Computed values

transition-state theory with Eckart tunneling on CCSD(T)//ωB97X-D3(BJ) run on the gas-phase protolysis HfCl2I2 + HI → HfClI3 + HCl (remark: the same calculation in ωB97M-V missed its lab check on rates; its basis overbinds saddles with such heavy atoms, so the barrier is probably too low) finished: decadic logarithm of the reaction rate constant in cm³ per molecule per second at 100 °C in the high-pressure limit = -18.9, decadic logarithm of the reaction rate constant in cm³ per molecule per second at 200 °C in the high-pressure limit = -17.7, decadic logarithm of the reaction rate constant in cm³ per molecule per second at 300 °C in the high-pressure limit = -16.9, decadic logarithm of the reaction rate constant in cm³ per molecule per second at 400 °C in the high-pressure limit = -16.3
DD-r2SCAN run on low quartz (silica), Si-site Sn next to O-site F (Sn_Si–F_O), μ_tot(q = +1) = 0 μB, μ_tot(q = 0) = 1 μB, q = +1 in a metastable atomic configuration (remark: it has rearranged away from the named sites; one vibration describes it poorly; such barriers missed their lab check, and real ones can be far lower) finished: non-radiative electron-capture barrier by Marcus theory, starting from charge state +1 = 0.91 eV, Marcus hole-capture barrier, q = 0 = 1.08 eV
r2SCAN+rVV10 run on MgO (100) surface, no adsorbates, ligand transfer O* + CH3COCl → O-CO(CH3)* + Cl*, which hands Cl to a top Mg atom (originally bonded to 5 O), 1.41 nm² surface cell finished: zero-point energy contribution to the activation energy from the adsorbed state = -0.01 eV, ZPVE correction to the saddle-point energy relative to isolated reactants = 0.02 eV, zero-point vibrational energy correction to the adsorption energy before reaction = 0.02 eV, zero-point vibrational energy correction to the reaction energy, separated reactants to product = 0.06 eV
rev-vdW-DF2//r2SCAN+rVV10 run on hydroxylated beta-Ga2O3 (010) surface with 5.8 terminal and 5.8 bridging OH groups per square nanometre, reaction O-GaMe2* + O → O-GaOMe* + Me (ligand's substitution by a radical; following O-H* + GaMe3 → O-GaMe2* + CH4; the grafted Ga is bonded to one O and one OH of the surface), 1.37 nm² surface cell (remark: not checked against measurements; a lower path may exist) finished: Ea (relative to the adsorbed state) = 0.35 eV, apparent activation energy (TS relative to the separated reactants) = -0.33 eV